Calculated properties

We ran transition-state theory on rev-vdW-DF2//r²SCAN+rVV10 on the reaction EtOH → OEt* + H* (by O-H scission, opening one of the surface's Si-N bonds; EtOH = ethanol) on a-Si3N4 slab terminated by NH2 (4.3 nm⁻²) and NH (4.3 nm⁻²) (A = 1.16 nm², P = 10 Pa) (remark: this method missed its lab check on sticking probabilities; its edge-sharing tetrahedra may be unusually reactive; one patch of a glass that a learned potential made; the slab has a lower form) and found that its Arrhenius activation energy of the reaction from the adsorbed state (250 °C) is 1.19 eV, its log10 of the rate constant of the reaction from the adsorbed state in s⁻¹ (250 °C) is 0.3, its log10 of the reverse rate constant in s⁻¹ (250 °C) is -0.4 and its log10 of the forward rate per site in s⁻¹, ignoring the reverse reaction (250 °C) is -4.9.

We ran transition-state theory on optB88-vdW//r²SCAN+rVV10 on the reaction MoCl5 → MoCl4* + Cl* on clean tungsten (110) surface (A = 1.13 nm², P = 10 Pa) (remark: r2SCAN+rVV10 missed its lab check on sticking probabilities; a lower, reacted state exists) and found that its Arrhenius activation energy of the reaction from the adsorbed state (250 °C) is 0.05 eV, its log10 of the rate constant of the reaction from the adsorbed state in s⁻¹ (250 °C) is 12.0, its log10 of the reverse rate constant in s⁻¹ (250 °C) is 11.0 and its log10 of the forward rate per site in s⁻¹, ignoring the reverse reaction (250 °C) is 4.1.

When the reaction O-H* + MoO2Br2 → O-MoO2Br* + HBr at a full inhibitor layer of acetylacetone (enol) (bound by Hacac + OH* → C5H7O2* + H2O; 3.6 per nm²), less one molecule per cell, on amorphous Al2O3 film surface with an areal OH density of 7.2/nm² (A = 1.11 nm², P = 10 Pa) is calculated with transition-state theory on rev-vdW-DF2//r²SCAN+rVV10 (remark: not checked against measurements; an unconfirmed saddle; one patch of a glass that a learned potential made; the slab has a lower form; with estimated vibrations), the Arrhenius activation energy of the reaction from the adsorbed state (400 °C) is 0.48 eV, the log10 of the rate constant of the reaction from the adsorbed state in s⁻¹ (400 °C) is 9.6, the log10 of the reverse rate constant in s⁻¹ (400 °C) is 11.4 and the log10 of the reaction probability per collision (400 °C) is -2.6.

When the reaction O-H* + HfCl4 → O-HfCl3* + HCl at a full inhibitor layer of hexanethiol (bound by HexSH + OH* → C6H13S* + H2O; 4.2 per nm²), less one molecule per cell, on amorphous HfO2 with 6.7 OH per nm² (1.19 nm² cell, gas at 10 Pa) is calculated with transition-state theory on rev-vdW-DF2//r²SCAN+rVV10 (remark: not checked against measurements; a higher saddle may lie on the way; an unconfirmed saddle; one patch of a glass that a learned potential made; with estimated vibrations), the Arrhenius activation energy of the reaction from the adsorbed state (250 °C) is 0.64 eV, the log10 of the rate constant of the reaction from the adsorbed state in s⁻¹ (250 °C) is 7.0, the log10 of the reverse rate constant in s⁻¹ (250 °C) is 10.2 and the log10 of the reaction probability per collision (250 °C) is 0.0.

We ran transition-state theory on rev-vdW-DF2//r²SCAN+rVV10 on the reaction O-H* + Hf(MeCp)2Me(OMe) → O-Hf(MeCp)2Me* + MeOH (Hf(MeCp)2Me(OMe) = methoxo(methyl)bis(methylcyclopentadienyl)hafnium) on methylated amorphous SiO2 (a model of SiOCH), with 2.8 Si-CH3 and 1.4 OH per nm² (1.45 nm² cell, gas at 10 Pa) (remark: this method missed its lab check on sticking probabilities; one patch of a glass that a learned potential made; the slab may have a lower form) and found that its Arrhenius activation energy of the reaction from the adsorbed state (250 °C) is 0.49 eV, its log10 of the rate constant of the reaction from the adsorbed state in s⁻¹ (250 °C) is 7.3, its log10 of the reverse rate constant in s⁻¹ (250 °C) is 12.2 and its log10 of the reaction probability per collision (250 °C) is -4.5.

When the reaction nPrCOOH → C4H7O* + O* + H* (in which further bonds part too; nPrCOOH = butanoic acid) on clean molybdenum (110) surface (A = 1.12 nm², P = 10 Pa) is calculated with transition-state theory on r²SCAN+rVV10 (remark: this method missed its lab check on sticking probabilities), the Arrhenius activation energy of the reaction from the adsorbed state (250 °C) is 0.30 eV, the log10 of the prefactor of the reaction from the adsorbed state in s⁻¹ (250 °C) is 12.6, the log10 of the rate constant of the reaction from the adsorbed state in s⁻¹ (250 °C) is 9.6 and the log10 of the reaction probability per collision (250 °C) is 0.0.

When the reaction RuCp2 → C10H9Ru* + H* (by C-H scission, on the surface's metal atoms; RuCp2 = bis(cyclopentadienyl)ruthenium) at a full inhibitor layer of acetic acid (bound by AcOH → C2H3O2* + ½ H2; 5.6 per nm²), less one molecule per cell, on bare TiN(100) (1.78 nm² cell, gas at 10 Pa) is calculated with transition-state theory on r²SCAN+rVV10 (remark: not checked against measurements; from a constrained structure, not a true saddle; with estimated vibrations), the Arrhenius activation energy of the reaction from the adsorbed state (250 °C) is 1.44 eV, the log10 of the prefactor of the reaction from the adsorbed state in s⁻¹ (250 °C) is 12.8, the log10 of the rate constant of the reaction from the adsorbed state in s⁻¹ (250 °C) is -1.1 and the log10 of the reaction probability per collision (250 °C) is -7.8.

When the reaction TaCl5 → TaCl4* + Cl* at a full inhibitor layer of aniline (bound by aniline → C6H6N* + ½ H2; 1.9 per nm²), less one molecule per cell, on clean ruthenium (0001) surface (A = 1.57 nm², P = 10 Pa) is calculated with transition-state theory on rev-vdW-DF2//r²SCAN+rVV10 (remark: not checked against measurements; with estimated vibrations), the Arrhenius activation energy of the reaction from the adsorbed state (400 °C) is 0.39 eV, the log10 of the rate constant of the reaction from the adsorbed state in s⁻¹ (400 °C) is 10.3, the log10 of the reverse rate constant in s⁻¹ (400 °C) is 6.4 and the log10 of the forward rate per site in s⁻¹, ignoring the reverse reaction (400 °C) is 4.0.

When the reaction O-H* + MoCl5 → O-MoCl4* + HCl at a full inhibitor layer of acetic acid (bound by AcOH + OH* → C2H3O2* + H2O; 5.6 per nm²), less one molecule per cell, on Cu2O(100) with 5.6 bridging OH per nm² (a model of copper's native oxide) (1.43 nm² cell, gas at 10 Pa) is calculated with transition-state theory on r²SCAN+rVV10 (remark: not checked against measurements; an unconfirmed saddle; with estimated vibrations), the Arrhenius activation energy of the reaction from the adsorbed state (400 °C) is 1.20 eV, the log10 of the prefactor of the reaction from the adsorbed state in s⁻¹ (400 °C) is 13.2, the log10 of the rate constant of the reaction from the adsorbed state in s⁻¹ (400 °C) is 4.2 and the log10 of the reaction probability per collision (400 °C) is -0.1.

When the reaction Cl* + SiH4 → H* + SiH3Cl on Cl-terminated Si0.5Ge0.5(100)-(2×1) (one Cl per dimer atom) (A = 1.22 nm², P = 10 Pa) is calculated with transition-state theory on rev-vdW-DF2//r²SCAN+rVV10 (remark: this method missed its lab check on sticking probabilities; one random arrangement of the alloy), the Arrhenius activation energy of the reaction from the adsorbed state (250 °C) is 1.20 eV, the log10 of the rate constant of the reaction from the adsorbed state in s⁻¹ (250 °C) is -1.0, the log10 of the reverse rate constant in s⁻¹ (250 °C) is 1.3 and the log10 of the reaction probability per collision (250 °C) is -13.8.

When the reaction C6H6N* + H2O → aniline + OH* at a full inhibitor layer of aniline (bound by aniline + OH* → C6H6N* + H2O; 3.6 per nm²) on OH-covered wurtzite CoO(0001) (5.7 bridging OH/nm²) as a model for the native oxide on Co (A = 1.40 nm², P = 10 Pa) is calculated with transition-state theory on rev-vdW-DF2//r²SCAN+rVV10 (remark: r2SCAN+rVV10 missed its lab check on layers' densities and losses; includes a rearrangement of the surface; this method nearly closes the oxide's gap), the Arrhenius activation energy of the reaction from the adsorbed state (250 °C) is 0.19 eV and the log10 of the rate constant of the reaction from the adsorbed state in s⁻¹ (250 °C) is 11.3.